First-principles data

[HSE] Fe3Pt2Pd intermetallic (P4/mmm), (110) face, t_film = 7.6 Å: net magnetic moment μ = 1.9 μB per atom
[r²SCAN] Ba3FeSb2O6 (P-3m1), (10-10) face, t_film = 5.0 Å (remark: not the ground state): net magnetic moment μ = 0.3 μB per atom
[SCAN] L21 TaCo2Ga: net magnetic moment μ = 0.5 μB per atom
[GGA-PBEsol] CoCu2 (I4/mmm), (001) surface, 16.5 Å film: net magnetic moment μ = 0.5 μB per atom
[GGA-PBEsol] MnV5Co8Ga2 intermetallic (Amm2) (remark: doubtful: it relaxed to a cell whose proportions differ from the given one's by over 8%): net magnetic moment μ = 0.8 μB per atom
[r²SCAN] Co2AgAl intermetallic (P-6m2), (11-20) face, t_film = 4.0 Å: net magnetic moment μ = 0.9 μB per atom
[r2SCAN+rVV10] Ba2CuGe2O7 (P-421m), (100) face, t_film = 12.7 Å: net magnetic moment μ = 0.1 μB per atom
[r²SCAN] VCoSi (vanadium cobalt silicide) (R-3m), (11-20) face, t_film = 7.5 Å (remark: doubtful): net magnetic moment μ = 0.3 μB per atom